Calculated properties

one N atom replacing one O atom in a-InGaZnO$_{4}$, O site, d(In–O) = 2.05, 2.06, 2.12 Å in the defect-free cell, E$_{F}$ = E$_{CBM}$, chemical potentials from ½N$_{2}$ and ½O$_{2}$; HSE06 (relaxed in HSE06) (remark: a learned potential made the glass; not checked against measurements, and a related check on crystals missed; one site in one model); E$_{form}$, charge state 0 4.63 eV; E$_{form}$, charge state -1 3.99 eV
cyclo[C(CHC)CHCHCHCHCH]* on Ru(10$\bar{1}$1); rev-vdW-DF2 (remark: this method missed its lab check); ΔE$_{form}$ (ref. CH$_{4}$(g) and H$_{2}$(g)) 5.56 eV
MoF* on C-precovered Mo(110), 8.9 C nm⁻², surface cell area 1.12 nm²; rev-vdW-DF2 (remark: this method missed its lab check on clean surfaces; the surface itself rearranges; the layer rearranges into a higher form than its reference, and a lower one may exist; the layer has a lower arrangement that the search missed; may include a further rebuilding of the surface); E$_{form}$ (ref. Mo(s), HF(g), H$_{2}$(g)) -1.75 eV; weakening of adsorption relative to the clean surface (positive if weaker) -1.41 eV
CHNC/Rh(111) adsorption system; r²SCAN+rVV10//rev-vdW-DF2 (remark: the same calculation in rev-vdW-DF2 missed its lab check; the slab's lower magnetic state isn't used); formation energy w.r.t. CH$_{4}$(g) + NH$_{3}$(g) + H$_{2}$(g) 3.74 eV
cyclo[CCH$_{2}$CH$_{2}$CHCHCH$_{2}$CH$_{2}$CH]* on Ir(111); rev-vdW-DF2 (remark: this method missed its lab check); ΔE$_{form}$ (ref. CH$_{4}$(g) and H$_{2}$(g)) 6.19 eV